Q: What does LDA give for the (100) facet of PdMnP (space group P4/nmm) (9.1 Å thick film)?
A: The net spin moment is 0.79 μ_B/atom.

Task: estimate the HSE06 result for ZnNiPt2 (space group I4/mmm).
Answer: net spin moment 0.40 μ_B/atom

Task: estimate the PBEsol result for ordered Li2Mg0.5Cd0.5CoN2 (space group Pm) (remark: not the ground state; doubtful: it relaxed to a cell whose proportions differ from the given one's by over 8%).
Answer: net spin moment 0.36 μ_B/atom

Q: What does LDA give for Pt2Co (space group Cmcm)?
A: The net spin moment is 0.79 μ_B/atom.

Task: estimate the HSE06 result for a (100) film of Al8W3 (film thickness ca. 13 Å, Miller indices {320} in the underlying tetragonal lattice, Co substitution at the outermost Al positions).
Answer: net spin moment 0.12 μ_B/atom

Q: What does r²SCAN give for CoPt2Ni2 (space group R3m)?
A: The net spin moment is 0.86 μ_B/atom.

Task: estimate the r²SCAN result for CrNbTe5 (space group P2_1/m).
Answer: net spin moment 0.41 μ_B/atom

Q: What does HSE06 give for a (110) film of Ni2Sc3Mg2 (~11 Å thick, indexed on the ordered crystal's axes, outermost Mg replaced by In)?
A: The net spin moment is 0.00 μ_B/atom.